First-principles data

Task: estimate the RPBE result for a neutral copper vacancy (VCu) (next to 9 Cu and 3 P) in Cu3P (No. 165) (24-atom cell).
Answer: density of states N(E) averaged over approximately EF ± 0.4 eV 0.181 states/eV per atom

Q: What does LDA give for rock-salt TaC (No. 225) (remark: doubtful)?
A: The density of states N(E) averaged over approximately EF ± 0.4 eV is 0.305 states/eV per atom.

Q: What does PBE give for a neutral carbon vacancy (VC) in TiMoC2 (No. 166) (28-atom cell)?
A: The density of states N(E) averaged over approximately EF ± 0.4 eV is 0.382 states/eV per atom.

Task: estimate the PBEsol result for La2Sb (No. 139).
Answer: density of states N(E) averaged over approximately EF ± 0.4 eV 1.168 states/eV per atom

Task: estimate the PBEsol result for TaWMoP3 (No. 38).
Answer: density of states N(E) averaged over approximately EF ± 0.4 eV 0.409 states/eV per atom

Task: estimate the r2SCAN result for a neutral nickel-on-scandium antisite (NiSc) in ScNi2 (No. 227) (24-atom cell).
Answer: density of states N(E) averaged over approximately EF ± 0.4 eV 0.798 states/eV per atom

Q: What does LDA give for Si6C5Ge (No. 25)?
A: The density of states N(E) averaged over approximately EF ± 0.4 eV is 0.079 states/eV per atom.

Task: estimate the PBE result for a neutral N vacancy (next to 1 Ta and 5 W) in TaW3N4 (C2) (24-atom cell).
Answer: density of states N(E) averaged over approximately EF ± 0.4 eV 0.355 states/eV per atom

Task: estimate the PBE result for silicon-site phosphorus (PSi) (next to 1 C) in CSi3 (No. 160) (1 in 21).
Answer: density of states N(E) averaged over approximately EF ± 0.4 eV 0.199 states/eV per atom

Task: estimate the PBEsol result for a neutral aluminum vacancy (VAl) (site 3 of 5) in ordered W0.5Mo0.5Al5 (No. 149) (48-atom cell).
Answer: density of states N(E) averaged over approximately EF ± 0.4 eV 0.252 states/eV per atom

Q: What does r2SCAN give for tetragonal LaC2 (I4/mmm)?
A: The density of states N(E) averaged over approximately EF ± 0.4 eV is 0.321 states/eV per atom.

Task: estimate the r²SCAN+SOC result for the neutral hydrogen interstitial (H(i)) in Cu3Sn (No. 194) (24-atom cell).
Answer: density of states N(E) averaged over approximately EF ± 0.4 eV 0.251 states/eV per atom

Task: estimate the r2SCAN result for Co3Ni3Sn4Te3S (No. 8) (remark: doubtful: it relaxed to a cell whose proportions differ from the given one's by over 8%).
Answer: density of states N(E) averaged over approximately EF ± 0.4 eV 0.623 states/eV per atom

Q: What does r2SCAN give for Fe7Co4Ni3 (No. 123)?
A: The density of states N(E) averaged over approximately EF ± 0.4 eV is 0.786 states/eV per atom, the spin polarization near EF is -66.61 % and the highest spin magnetic moment among all atomic sites is 3.048 μB.

Task: estimate the PBE result for GeSi2C2Sn (No. 156).
Answer: density of states N(E) averaged over approximately EF ± 0.4 eV 0.118 states/eV per atom

Q: What does r²SCAN+rVV10 give for Ni2CuAl3 (No. 99)?
A: The density of states N(E) averaged over approximately EF ± 0.4 eV is 0.308 states/eV per atom.

Task: estimate the r2SCAN result for Co3NiSiGe (No. 6).
Answer: density of states N(E) averaged over approximately EF ± 0.4 eV 0.578 states/eV per atom, spin polarization near EF -33.30 % and highest spin magnetic moment among all atomic sites 1.245 μB

Task: estimate the r²SCAN+D3(BJ) result for TaWSe4 (No. 164).
Answer: density of states N(E) averaged over approximately EF ± 0.4 eV 0.340 states/eV per atom

Task: estimate the PBE result for a neutral nitrogen vacancy (VN) in ZrN (No. 194) (36-atom cell).
Answer: density of states N(E) averaged over approximately EF ± 0.4 eV 0.295 states/eV per atom

Task: estimate the r2SCAN result for eta-MgZn2.
Answer: density of states N(E) averaged over approximately EF ± 0.4 eV 0.246 states/eV per atom

Task: estimate the PBE result for tin-site gallium (GaSn) in SnGe4C (No. 156) (1 in 4).
Answer: density of states N(E) averaged over approximately EF ± 0.4 eV 0.171 states/eV per atom

Task: estimate the PBEsol result for carbon-site nitrogen (NC) in Si5C (No. 119) (1 in 5).
Answer: density of states N(E) averaged over approximately EF ± 0.4 eV 0.138 states/eV per atom

Task: estimate the PBE result for WIr3O8 (No. 71).
Answer: density of states N(E) averaged over approximately EF ± 0.4 eV 0.453 states/eV per atom

Task: estimate the PBEsol result for ordered Hf0.5Ti0.5Si2 (No. 13).
Answer: density of states N(E) averaged over approximately EF ± 0.4 eV 0.325 states/eV per atom